## Si: silicon with 2 Sn added and 3 Si removed, structure 56a57e
PBEsol results
energy from the start: -0.41 eV

## In2O3: In2O3 with 1 Ga, 1 Sn and 1 H added, and 2 In and 1 O removed, in charge state +2, structure c10f62
r2SCAN results
energy from the start: -1.20 eV

## HfO2: polar orthorhombic HfO2 with 2 O, 1 Zr and 2 H added, and 1 Hf removed, in charge state +2, structure cdfca2
PBEsol results
energy from the start: -0.53 eV

## GaN: GaN with 1 C, 1 Ga and 1 O added, and 2 N removed, in charge state +1, structure f07102
PBEsol results
energy from the start: -0.20 eV

## SiC: 4H-SiC with 4 C added and 1 Si removed, in charge state −2, structure 398179
PBEsol results
energy from the start: -8.86 eV

## SiO2: α-quartz with 1 C, 2 O and 1 H added, and 1 Si removed, in charge state +1, structure 5ee343
PBEsol results
energy from the start: -0.82 eV

## MoS2: monolayer MoS2 with 1 C and 1 H added, and 3 S removed, structure 37f6b7
PBEsol results
energy from the start: 1.02 eV

## Al2O3: α-Al2O3 with 1 F and 2 O added, in charge state −1, structure ee9418
PBEsol results
energy from the start: -0.40 eV